With r2SCAN+rVV10, we obtain for the band of the skeletal bend at N bonded to two Au and two C (mixed with the rock of CH3 bonded to N; the higher in wavenumber of 2 such; one mode per cell) at the reacting site after the step SiMe3(NMe2) → SiMe3* + NMe2* on bare Au(111) (1.2 nm² cell) (remark: not checked against measurements; the real surface's full reconstruction is left out; the product may have lower forms) an IIR per cell (E ⊥ surface) of 0.3 km/mol.

Calculations on the Kᵢ–C_Si pair in low quartz (silicon(IV) oxide) (charge 0, spin 1/2, about C1 symmetry, nucleus: K with 7 O at 2.35 to 2.80 Å and 1 C at 3.04 Å, part of the defect, 3.04 Å from the atom with the most spin) with hybrid DFT (HSE06) (remark: the isotropic part lacks core polarization) yield a Fermi contact hyperfine coupling of ³⁹K of 3.41 MHz and a b for ³⁹K (A∥ = a + 2b) of 0.24 MHz.